## melt-quenched amorphous FeCoP (atomic ratio Fe:Co:P = 60:17:23)
r2SCAN meta-GGA results
remark: a learned potential made the glass; this method failed its lab check
lattice thermal conductivity at 300 K: 0.86 W/(m K)